Computed values

When CuInSeS (space group I2₁2₁2₁) (gap: HSE06, wavelength: 1310, thickness: 500) is calculated with r2SCAN with independent particles and HSE06's gap, at 1310 nm, the n at 1310 nm (for ħω < direct E_g) is 2.98 and the birefringence at 1310 nm (if below the direct band gap) is 0.058.